{"formula": "triclinic Ag6Au5B4Pt19", "sg": "P1, #1", "xc": "r2SCAN", "magnetic moment [μB/atom]": 0.00}
{"formula": "monoclinic Cr4Fe2O15", "sg": "C2, #5", "xc": "r2SCAN+U+rVV10", "magnetic moment [μB/atom]": 0.00}
{"formula": "tetragonal Al4Cu9Ra", "sg": "I4/mcm, #140", "xc": "r2SCAN", "compression modulus [GPa]": 101}
{"formula": "LiSr10Au3O15", "sg": "Cm", "xc": "HSE06", "calculated bandgap energy [eV]": 1.96}